DFT results

Calculations on the F_{O}–F_{i} complex in m-hafnium(IV) oxide (charge -1, spin 1/2, on the O site with 3 Hf at a mean 2.08 Å, about C1 symmetry, nucleus: F with 3 Hf at 2.19 to 2.65 Å, 1 F at 2.23 Å and 3 O at 2.35 to 2.47 Å, part of the defect, 2.65 Å from the atom with the most spin) with r²SCAN on HSE06 geometries yield a net spin on the atom (in its Voronoi cell) of 0.006 electrons.